DFT results

| formula | system | method | remark | result |
|---|---|---|---|---|
| Re at the Σ5 (001) twist grain boundary in bcc Mo | solute coverage of one atom per 0.99 nm² | PBEsol | only its sign in r2SCAN was checked against measurements | change in Griffith work of interfacial separation per solute atom (Rice-Wang, negative if embrittling), solute kept at the site where cleavage finds it 0.44 eV |
| S-for-Cu substitution at the metastable Σ5 (310)[001] STGB of θ-CuAl₂ | solute coverage of one atom per 0.91 nm² | r²SCAN | not checked against measurements | change in Griffith work of interfacial separation per solute atom (Rice-Wang, negative if embrittling), solute kept at the site where cleavage finds it -0.67 eV; change in the Griffith work of interfacial separation due to the solute (solute left at the site where cleavage finds it) -0.12 J/m²; segregation energy at the free surface without solute redistribution after cleavage, zero at a substitutional site in bulk CuAl₂ (negative = segregates) -2.14 eV |